Calculated properties

## W(110) (clean surface), reaction Hf(NMe2)4 → Hf(NMe2)3* + NMe2* (Hf(NMe2)4 = tetrakis(dimethylamido)hafnium) at a full inhibitor layer of bis(dimethylamino)dimethylsilane (bound by SiMe2(NMe2)2 → SiC4H12N* + C2H6N*; 1.3 per nm²), 10 Pa gas pressure, 1.48 nm² cell
transition-state theory on rev-vdW-DF2//r2SCAN+rVV10 results
remark: not checked against measurements; an unconfirmed saddle; the inhibitors move aside, over an unknown barrier; with estimated vibrations
log10[k(250 °C)/s⁻¹] for the adsorbed precursor state reacting: -13.5

## bare Cu(111), reaction HfCpCl3 → HfCl3* + C5H5* (HfCpCl3 = trichloro(cyclopentadienyl)hafnium) at a full inhibitor layer of aniline (bound by aniline → C6H6N* + ½ H2; 5.4 per nm²), less one molecule per cell,, 1.48 nm² cell, gas at 10 Pa
transition-state theory on optB88-vdW//r2SCAN+rVV10 results
remark: not checked against measurements; the top may be a constrained point on the way into the layer; with estimated vibrations
log10[k(250 °C)/s⁻¹] for the adsorbed precursor state reacting: -12.3

## Mo(110) (clean surface), reaction MoO2(acac)2 → MoO(acac)2* + O* (MoO2(acac)2 = bis(acetylacetonato)dioxomolybdenum) at a full inhibitor layer of butanethiol (bound by BuSH → C4H9S* + ½ H2; 5.9 per nm²), less one molecule per cell,, 10 Pa gas pressure, 1.54 nm² cell
transition-state theory on optB88-vdW//r2SCAN+rVV10 results
remark: not checked against measurements; from a constrained structure, not a true saddle; the inhibitors move aside, over an unknown barrier; the top may be a constrained point on the way into the layer; with estimated vibrations
log10[k(250 °C)/s⁻¹] for the adsorbed precursor state reacting: -12.6

## amorphous Si3N4 with 4.3 NH2 and 4.3 NH per 100 Å² of surface, reaction RuO4 → RuO4* (in which the surface's Si-N bond parts) at a full inhibitor layer of butanoic acid (bound by nPrCOOH + NH2* → C4H7O2* + NH3; 4.3 per nm²), less one molecule per cell,, 10 Pa gas pressure, 1.16 nm² cell
transition-state theory on rev-vdW-DF2//r2SCAN+rVV10 results
remark: not checked against measurements; from a constrained structure, not a true saddle; its edge-sharing tetrahedra may be unusually reactive; one patch of a glass that a learned potential made; other bonds change too; the slab has a lower form; with estimated vibrations
log10[k(250 °C)/s⁻¹] for the adsorbed precursor state reacting: -32.2

## a-Al2O3 (7.2 OH/nm²), reaction SiCl4 → SiCl3* + Cl*, 10 Pa gas pressure, 1.11 nm² cell
transition-state theory on optB88-vdW//r2SCAN+rVV10 results
remark: r2SCAN+rVV10 missed its lab check on sticking probabilities; a higher saddle may lie on the way; includes a surface proton's move; one patch of a glass that a learned potential made; other bonds change too; the slab has a lower form; with estimated vibrations
log10[k(250 °C)/s⁻¹] for the adsorbed precursor state reacting: 10.6

## a-Ta2O5 (4.7 OH/nm²), reaction [C2H3O2]H* + Hf(NMe2)4 → [C2H3O2]Hf(NMe2)3* + HNMe2 (Hf(NMe2)4 = tetrakis(dimethylamido)hafnium) at a full inhibitor layer of acetic acid (bound by AcOH + OH* → C2H3O2* + H2O; 3.9 per nm²), less one molecule per cell,, 10 Pa gas pressure, 1.27 nm² cell
transition-state theory on optB88-vdW//r2SCAN+rVV10 results
remark: not checked against measurements; one patch of a glass that a learned potential made; the slab has a lower form; with estimated vibrations
log10[k(250 °C)/s⁻¹] for the adsorbed precursor state reacting: 10.0

## clean (100) surface of TiN, reaction RuCp2 → Ru(C5H5)* + C5H5* (RuCp2 = bis(cyclopentadienyl)ruthenium), 10 Pa gas pressure, 1.16 nm² cell
transition-state theory on optB88-vdW//r2SCAN+rVV10 results
remark: r2SCAN+rVV10 missed its lab check on sticking probabilities; a structure isn't fully relaxed; with estimated vibrations
log10[k(250 °C)/s⁻¹] for the adsorbed precursor state reacting: -6.8

## Ru(10-10) (clean surface), reaction MoO2Cl2 → MoOCl2* + O*, 10 Pa gas pressure, 0.92 nm² cell
transition-state theory on rev-vdW-DF2//r2SCAN+rVV10 results
remark: this method missed its lab check on sticking probabilities; a higher saddle may lie on the way; its electronic state is in doubt; r2SCAN+rVV10's magnetism here may be an artefact; with estimated vibrations
log10[k(250 °C)/s⁻¹] for the adsorbed precursor state reacting: 6.4

## hydroxylated monoclinic ZrO2(-111) with 4.5 bridging OH nm⁻², reaction O-H* + HfCp(OMe)3 → O-Hf(C5H5)(OMe)2* + MeOH (HfCp(OMe)3 = (cyclopentadienyl)trimethoxohafnium), 10 Pa gas pressure, 1.33 nm² cell
transition-state theory on optB88-vdW//r2SCAN+rVV10 results
remark: r2SCAN+rVV10 missed its lab check on sticking probabilities; a lower path may exist; includes a rearrangement of the surface; with estimated vibrations
log10[k(250 °C)/s⁻¹] for the adsorbed precursor state reacting: 2.1

## a-SiO2 (4.1 OH/nm²), reaction Mo(cht)(CO)3 → Mo(cht)(CO)2* + CO (Mo(cht)(CO)3 = tricarbonyl(cycloheptatriene)molybdenum) at a full inhibitor layer of butylphosphonic acid (bound by BuPO3H2 + OH* → PC4H10O3* + H2O; 3.4 per nm²), less one molecule per cell,, 10 Pa gas pressure, 1.45 nm² cell
transition-state theory on rev-vdW-DF2//r2SCAN+rVV10 results
remark: not checked against measurements; a spectator ligand has slipped on or left its metal; from a constrained structure, not a true saddle; one patch of a glass that a learned potential made; the slab has a lower form; with estimated vibrations
log10[k(250 °C)/s⁻¹] for the adsorbed precursor state reacting: -8.8

## amorphous HfO2 with 6.7 OH per nm², reaction [C5H7O2]* + Hf(MeCp)2Me(OMe) → Me* + [C5H7O2]Hf(MeCp)2(OMe)* (Hf(MeCp)2Me(OMe) = methoxo(methyl)bis(methylcyclopentadienyl)hafnium) at a full inhibitor layer of acetylacetone (enol) (bound by Hacac + OH* → C5H7O2* + H2O; 3.3 per nm²), less one molecule per cell,, 1.19 nm² cell, gas at 10 Pa
transition-state theory on rev-vdW-DF2//r2SCAN+rVV10 results
remark: not checked against measurements; one patch of a glass that a learned potential made; with estimated vibrations
log10[k(250 °C)/s⁻¹] for the adsorbed precursor state reacting: -13.0

## amorphous MoO3 with 4.1 OH per nm² (a model of molybdenum's native oxide), reaction Hf(NMe2)4 → Hf(NMe2)3* + NMe2* (Hf(NMe2)4 = tetrakis(dimethylamido)hafnium) at a full inhibitor layer of acetic acid (bound by AcOH + OH* → C2H3O2* + H2O; 4.1 per nm²), 1.46 nm² cell, gas at 10 Pa
transition-state theory on rev-vdW-DF2//r2SCAN+rVV10 results
remark: not checked against measurements; a lower path may exist; from a constrained structure, not a true saddle; includes a rearrangement of the surface; one patch of a glass that a learned potential made; other bonds change too; the reference layer relaxed to a lower form; with estimated vibrations
log10[k(250 °C)/s⁻¹] for the adsorbed precursor state reacting: 8.0